[optB88-vdW//r2SCAN+rVV10] clean tungsten (110) surface, tricarbonyl(cycloheptatriene)molybdenum adsorbed on a full inhibitor layer of (dimethylamino)trimethylsilane (bound by SiMe3(NMe2) → SiC5H14N* + ½ H2; 2.0 per nm²), 1.48 nm² supercell (remark: not checked against measurements): adsorption energy for molecular (undissociated) adsorption, negative if favourable = -0.80 eV
[ωB97M-V//r2SCAN+rVV10] amorphous Si3N4 with 4.3 NH2 and 4.3 NH per nm², butyl(dimethylamino)dimethylsilane adsorbed, 2.33 nm² cell (remark: not checked against measurements; one patch of a glass that a learned potential made; the slab has a lower form): adsorption energy for molecular (undissociated) adsorption, negative if favourable = -0.97 eV
[rev-vdW-DF2//r2SCAN+rVV10] bare TiN(100), W(CO)6 adsorbed on a full inhibitor layer of butanethiol (bound by BuSH → C4H9S* + ½ H2; 5.6 per nm²), 1.78 nm² cell (remark: not checked against measurements; its electronic state is in doubt; the reference layer relaxed to a lower form): adsorption energy for molecular (undissociated) adsorption, negative if favourable = -0.26 eV
[ωB97M-V//r2SCAN+rVV10] amorphous SiO2 with 4.1×10¹⁴ OH/cm², MoO2Cl2 adsorbed on a full inhibitor layer of pyridine (bound by pyridine → pyridine*; 2.1 per nm²), less one molecule per cell,, 1.45 nm² supercell (remark: not checked against measurements; one patch of a glass that a learned potential made; the slab has a lower form): adsorption energy for molecular (undissociated) adsorption, negative if favourable = -1.10 eV
[r2SCAN+rVV10] clean ruthenium (0001) surface, tetrakis(dimethylamido)hafnium adsorbed on a full inhibitor layer of benzotriazole (bound by benzotriazole → C6H5N3*; 1.9 per nm²), less one molecule per cell,, 1.57 nm² supercell (remark: not checked against measurements): adsorption energy for molecular (undissociated) adsorption, negative if favourable = -2.61 eV
[r2SCAN+rVV10] 4H-SiC(0001) with 1 ML of OH (one atop each surface Si), Mo(CO)6 adsorbed, 0.98 nm² supercell (remark: not checked against measurements; on the hexagonally stacked one of this polytype's two terraces): adsorption energy for molecular (undissociated) adsorption, negative if favourable = -0.42 eV
[ωB97M-V//r2SCAN+rVV10] amorphous HfO2 with 6.7×10¹⁴ OH/cm², methoxo(methyl)bis(methylcyclopentadienyl)hafnium adsorbed on a full inhibitor layer of acetic acid (bound by AcOH + OH* → C2H3O2* + H2O; 6.7 per nm²), 1.19 nm² supercell (remark: not checked against measurements; one patch of a glass that a learned potential made): adsorption energy for molecular (undissociated) adsorption, negative if favourable = -1.02 eV
[HSE06-D3(BJ)//r2SCAN+rVV10] amorphous TiO2 with 4.1×10¹⁴ OH/cm², acetylacetone (enol) adsorbed, 1.46 nm² supercell (remark: not checked against measurements; one patch of a glass that a learned potential made): adsorption energy for molecular (undissociated) adsorption, negative if favourable = -1.18 eV
[optB88-vdW//r2SCAN+rVV10] bare Mo(110), tetrakis(dimethylamido)hafnium adsorbed on a full inhibitor layer of ethanol (bound by EtOH → C2H5O* + ½ H2; 5.9 per nm²), less one molecule per cell,, 1.54 nm² cell (remark: not checked against measurements; the reference layer relaxed to a lower form): adsorption energy for molecular (undissociated) adsorption, negative if favourable = -0.85 eV
[rev-vdW-DF2//r2SCAN+rVV10] clean cobalt (0001) surface, tricarbonyl(trimethylenemethane)ruthenium adsorbed on a full inhibitor layer of (dimethylamino)trimethylsilane (bound by SiMe3(NMe2) → SiC5H14N* + ½ H2; 2.0 per nm²), less one molecule per cell,, 1.47 nm² supercell (remark: not checked against measurements): adsorption energy for molecular (undissociated) adsorption, negative if favourable = -2.84 eV
[optB88-vdW//r2SCAN+rVV10] OH-terminated a-MoO3 (4.1 OH/nm²) as a model for molybdenum native oxide, Mo(CO)6 adsorbed, 1.46 nm² supercell (remark: not checked against measurements; one patch of a glass that a learned potential made): adsorption energy for molecular (undissociated) adsorption, negative if favourable = -0.86 eV
[rev-vdW-DF2//r2SCAN+rVV10] amorphous Al2O3 with 7.2×10¹⁴ OH/cm², MoCl5 adsorbed on a full inhibitor layer of 1,3-diisopropylimidazol-2-ylidene (bound by IiPr → IiPr*; 0.9 per nm²), 1.11 nm² supercell (remark: not checked against measurements; one patch of a glass that a learned potential made; the slab has a lower form): adsorption energy for molecular (undissociated) adsorption, negative if favourable = -1.88 eV
[optB88-vdW//r2SCAN+rVV10] H-terminated Si(110) (one H per top-layer Si atom), MoO2Cl2 adsorbed, 1.25 nm² supercell (remark: not checked against measurements): adsorption energy for molecular (undissociated) adsorption, negative if favourable = -0.45 eV
[rev-vdW-DF2//r2SCAN+rVV10] hydroxylated monoclinic ZrO2(-111), with 4.5 bridging OH per nm², MoO2Cl2 adsorbed on a full inhibitor layer of butanal (bound by butanal + H* → C4H9O*; 3.0 per nm²), less one molecule per cell,, 1.33 nm² cell (remark: not checked against measurements): adsorption energy for molecular (undissociated) adsorption, negative if favourable = -1.88 eV
[optB88-vdW//r2SCAN+rVV10] amorphous WO3 with 4.1 OH per nm² (a model of tungsten's native oxide), HfCl4 adsorbed on a full inhibitor layer of (dimethylamino)trimethylsilane (bound by SiMe3(NMe2) + H* → SiC3H9* + C2H7N; 2.7 per nm²), less one molecule per cell,, 1.46 nm² cell (remark: not checked against measurements; one patch of a glass that a learned potential made): adsorption energy for molecular (undissociated) adsorption, negative if favourable = -1.21 eV
[rev-vdW-DF2//r2SCAN+rVV10] bare Cu(111), H2O adsorbed on a full inhibitor layer of methanesulfonic acid (bound by MeSO3H → CH3SO3* + ½ H2; 5.4 per nm²), 1.48 nm² cell (remark: r2SCAN+rVV10 missed its lab check on layers' densities and losses; includes a rearrangement of the surface): adsorption energy for molecular (undissociated) adsorption, negative if favourable = -0.32 eV
[r2SCAN+rVV10] amorphous Ta2O5 with 4.7×10¹⁴ OH/cm², (cyclopentadienyl)tris(dimethylamido)hafnium adsorbed, 1.27 nm² supercell (remark: not checked against measurements; one patch of a glass that a learned potential made; the slab has a lower form): adsorption energy for molecular (undissociated) adsorption, negative if favourable = -2.04 eV